KBaPdF₆ (Cm)
functional: r²SCAN
electron mass (along b): 2.0 m_e
electron mass (along a): 12 m_e

Cr₅Ir (Cmmm)
functional: r²SCAN
interband ε2 (0.5 eV): 35
interband ε2 (0.75 eV): 33
interband ε2 (1 eV): 29
interband ε2 (1.25 eV): 30
interband ε2 (1.5 eV): 36
interband ε2 (2 eV): 24

BaAgRhF₆ (P312)
functional: HSE06
calculated band gap: 4.4 eV

Fe₂CoAlC (P4/mmm)
functional: r²SCAN
electrons per atom (filled shells, Fe 3d): 6.7
band centre from the Fermi level (filled shells, Fe 3d): -2.68 eV
electrons per atom (filled shells, Co 3d): 7.7
band centre from the Fermi level (filled shells, Co 3d): -2.55 eV
electrons per atom (filled shells, Al 3p): 2.5
band centre from the Fermi level (filled shells, Al 3p): -3.87 eV

Ca2Hf3O8 (C2/m)
functional: r2SCAN shifted to the HSE06 gap
refractive index at 589 nm (nearly perpendicular to the bc plane): 1.85
refractive index at 589 nm (at 5° from c): 1.93
refractive index at 589 nm (along b): 1.94

Ti₅C₄N (R3̄m)
functional: r²SCAN
remark: metallic, and in good metals electrons carry most of the heat
bulk over shear modulus: 1.31
longitudinal sound speed: 10.4 km/s
transverse sound speed: 6.41 km/s
mean sound speed: 7.08 km/s
Debye temperature: 978 K
minimum lattice thermal conductivity: 2.8 W/(m K)

B2 TiTc
functional: r²SCAN
mean Bader charge (Ti): 1.28 e
mean Bader charge (Tc): -1.28 e

Sc2Rh5CuSi2 (P4/mbm)
functional: r²SCAN
width of hyperbolic range: 0.00 eV
mean interband ε2 from 800 to 2500 nm: 36